Computed values

PET-OMAD-S (machine-learned potential) predicts that trigonal CdZn3S3Se in P3m1, #156 has an E_f of -0.72 eV per atom.
DFT (PBEsol) gives orthorhombic La2RuCuZn4 in Amm2, #38 an E_f of -0.28 eV per atom.
PET-OMat-S (machine-learned potential) predicts that monoclinic In2Ga4N4SbAs in C2, #5 has an E_f of -0.08 eV per atom.
r2SCAN meta-GGA predicts that orthorhombic Ag2SnS2Se in Cmc21, #36 has an E_f of -0.32 eV per atom.
HSE06 hybrid DFT predicts that tetragonal LaCo2Al2B in P4/mmm, #123 has an E_f of -0.39 eV per atom.
DFT-LDA gives rhombohedral CdGe3I8 in R-3m, #166 (remark: doubtful: it includes the strain energy of another functional's geometry) an E_f of -0.71 eV per atom.
optPBE-vdW predicts that Ca3Cu2 in P-3m1 has an E_f of -0.09 eV per atom.
r2SCAN meta-GGA predicts that orthorhombic CaYPtGa in Amm2, #38 has an E_f of -0.89 eV per atom.
r2SCAN meta-GGA predicts that RbBeAs in P-6m2 has an E_f of -0.49 eV per atom.
HSE06 hybrid DFT gives Mn4HgSTe4 in R3m (remark: not the ground state) an E_f of -0.67 eV per atom.
r2SCAN meta-GGA gives Ta2HfSiC4 in P3m1 an E_f of -0.17 eV per atom.
PET-OMAD-S (machine-learned potential) gives rhombohedral PtAl4Si in R-3m, #166 an E_f of -0.46 eV per atom.
DFT (PBEsol) predicts that hexagonal CoZn2Al6 in P-62m, #189 has an E_f of -0.14 eV per atom.
r2SCAN meta-GGA predicts that trigonal SnSi2Ge3 in P3m1, #156 has an E_f of 0.09 eV per atom.
PET-MAD-S 1.6+D3(BJ) (machine-learned potential) gives orthorhombic BTeF in Amm2, #38 an E_f of -1.06 eV per atom.
SCAN gives orthorhombic V3CN2 in Immm, #71 (remark: doubtful: it includes the strain energy of another functional's geometry) an E_f of -0.96 eV per atom.